First-principles data

DFT-r2SCAN gives orthorhombic RhPtZnIn (Pmmm) a real permittivity ε′ at 633 nm of -3.7 and an imaginary permittivity ε″ at 633 nm of 17.
DFT-r2SCAN gives LuNbO4 (C2/m) a number of 5d electrons per lutetium atom in filled states of 1.1, an occupied Lu 5d band center relative to the valence band maximum of -2.59 eV, a number of 4f electrons per lutetium atom in filled states of 14, an occupied Lu 4f band center relative to the valence band maximum of -1.29 eV, a number of 4d electrons per niobium atom in filled states of 2.5 and an occupied Nb 4d band center relative to the valence band maximum of -3.30 eV.
DFT-HSE06 predicts that tetragonal Eu2BiH (P4/nmm) has a calculated band gap E_g of 0.28 eV.
DFT-r2SCAN predicts that TiGe (Cmcm) has an abs(C_Q) for Ge of 26.9 MHz and a highest Ge NQR frequency of 4.31 MHz.
DFT-r2SCAN gives orthorhombic SrPt5Si2 (Immm) an average Bader volume per Sr atom of 16.8 Å³, an average Bader volume per Pt atom of 20.2 Å³ and an average Bader volume per Si atom of 9.4 Å³.
r2SCAN+U+rVV10 predicts that trigonal Rb3LiMn2Br8 (P-3m1) has an energy above the convex hull of 56 meV atom⁻¹ and a mass density of 3.60 g/cm^3.
DFT-r2SCAN predicts that trigonal Mg6Ir2Pt (P-3m1) has a DOS at the Fermi level of 0.20 per eV per atom.
r2SCAN+rVV10 predicts that monoclinic Na2Al2Sb3 (P2_1/c) has an average Bader volume per Na atom of 10.9 Å³, an average Bader volume per Al atom of 10.7 Å³ and an average Bader volume per Sb atom of 50.4 Å³.
r2SCAN+rVV10 predicts that CsNiPS4 (I4/mcm) has an effective hole mass parallel to the ab plane of 39 m0 and a hole mass parallel to the c-axis of 1.9 m0.
r2SCAN+rVV10 gives tetragonal praseodymium bismuthide (P4/mmm) an imaginary part of the interband dielectric function at 3 eV of 18 and an imaginary part of the interband dielectric function at 5 eV of 7.1.
DFT-r2SCAN predicts that cubic TiCoIrAl (F-43m) has a number of 3p electrons per aluminum atom in filled states of 2.5 and a DOS-weighted average of E − E_F over occupied Al 3p states of -3.95 eV.
DFT-r2SCAN predicts that hexagonal MgIrP (P-62m) has a mass density of 9.40 g/cm^3.
r2SCAN+rVV10 predicts that orthorhombic Na4Ba2SrAs4 (Immm) has an E(VB) − E(VB−1) of 0.08 eV.
DFT-r2SCAN predicts that tetragonal TiMnGa2 (P4/mmm) has a Drude plasma energy ħΩ_p of 5.05 eV, a v_F,rms of 5.26 ×10⁵ m/s, a product of electrical resistivity ρ and carrier mean free path λ of 10.6 ×10⁻¹⁶ Ω m², a minimum plasma energy ħω_p of 4.79 eV, a maximum plasma frequency of 5.17 eV and a ρλ product along the best axis of 10.2 ×10⁻¹⁶ Ω m².
DFT-r2SCAN predicts that Ir-193 Mossbauer data on tetragonal Mg2Ir5AlSi2 (P4/mbm) has a mean IS (vs. metallic Ir) of -0.43 mm/s.
r2SCAN+rVV10 predicts that Ruddlesden-Popper Ba4Zr3S10 (I4/mmm) has a first-order pressure coefficient of the electronic gap of -27.6 meV/GPa, a calculated band-gap deformation potential dE_g/d ln V of 1.93 eV, a calculated slope of the minimum direct gap vs. ln(V/V_0) of 2.54 eV and an inverse volume compressibility of 69.8 GPa.
r2SCAN+rVV10 gives monoclinic KNaZrS3 (C2/c) a number of 3p electrons per potassium atom in filled states of 6.0, an occupied K 3p band center relative to the valence band maximum of -12.96 eV, a number of 4d electrons per zirconium atom in filled states of 2.7, a number of 3p electrons per sulfur atom in filled states of 4.9 and an occupied S 3p band center relative to the valence band maximum of -1.68 eV.
DFT-r2SCAN predicts that orthorhombic Nb3Ag (Cmmm) has a minimum Ag–Ag interatomic distance of 2.78 Å and a minimum Nb–Nb interatomic distance of 2.78 Å.
DFT-r2SCAN gives orthorhombic La2YAl2 (Immm) a width of the energy range where the principal components of Re ε differ in sign of 0.00 eV and an absorptive part ε_2 of the interband dielectric function averaged from 800 to 2500 nm of 36.
DFT-HSE06 predicts that Ca6ZrSe8 (Fm-3m) has a calculated band gap E_g of 2.50 eV.
r2SCAN+rVV10 gives C10H10Na2O8S2 (P21/c) an elastic constant C11 of 22.5 GPa, an elastic constant C12 of 11.0 GPa, an elastic constant C13 of 3.4 GPa, an elastic constant C22 of 39.7 GPa, an elastic constant C23 of 11.2 GPa and an elastic constant C33 of 24.8 GPa.
r2SCAN+rVV10 predicts that monoclinic RbMgZnBr5 (C2/c) has an atomic volume of 30.6 Å³ per atom.
DFT-r2SCAN gives rhombohedral Ba6IrPtAu2 (R3) a bulk resistivity times mean free path along the axis where the product is largest of 39.4 ×10⁻¹⁶ Ω m².
DFT-r2SCAN predicts that tetragonal SrMg2Sn (P4/nmm) has a Sr 4d PDOS at E_F (states/eV/Sr atom) of 0.25, a Sn 5s PDOS at E_F (states/eV/Sn atom) of 0.012 and a Sn 5p PDOS at E_F (states/eV/Sn atom) of 0.15.
DFT-r2SCAN predicts that tetragonal Fe3RhPt2 (P4/mmm) has an enthalpy of formation of -0.28 eV/atom.
r2SCAN+rVV10 shifted to the HSE06 gap gives Tl2SeBr4Cl2 (I4/mmm) a long-wavelength refractive index of 2.51, a high-frequency dielectric constant of 6.28, an optical constant n at 589 nm of 2.79, an optical birefringence (λ → ∞) of 0.175, an optical birefringence at 589 nm of 0.322 and a photon energy hν at the 1 per micron onset of direct absorption of 2.70 eV.
r2SCAN shifted to the HSE06 gap predicts that Li4Al3Ge3O12Br sodalite has a long-wavelength refractive index of 1.60, a high-frequency dielectric constant of 2.55, an optical constant n at 589 nm of 1.61, a V-number of 51, a photon energy hν at the 1 per micron onset of direct absorption of 5.34 eV and a calculated excess of the optical onset over the energy gap of 0.04 eV.
DFT-r2SCAN gives orthorhombic Pd7Au3Zn2 (Fmmm) a NN Pd–Zn separation of 2.74 Å, a NN Pd–Au separation of 2.75 Å and a minimum Pd–Pd interatomic distance of 2.78 Å.
DFT-r2SCAN predicts that orthorhombic CaSn (Cmcm) has a DOS at the Fermi level of 0.41 per eV per atom.
DFT-r2SCAN predicts that triclinic Rb4CdSi2O7 (P-1) has an energy above the convex hull of 55 meV atom⁻¹, a cohesive energy of the solid of 4.65 eV/atom and a mass density of 3.86 g/cm^3.
DFT-r2SCAN gives monoclinic Ca2Pd2In3 (C2/m) an absorption cross section per unit volume of a small sphere in water from 400 to 700 nm of 25 μm²/μm³ and an absorption cross section per unit volume of a small sphere in water from 700 to 1350 nm of 5.5 μm²/μm³.
DFT-r2SCAN predicts that monoclinic Pd5Au7 (C2/m) has a Pd 4d PDOS at E_F (states/eV/Pd atom) of 0.47 and an Au 5d PDOS at E_F (states/eV/Au atom) of 0.088.